Formula  Symmetry  Method  Electron effective mass [m0]
Ga₃AlLa₄O₁₂  R3̄  PBE+D3(BJ)  0.56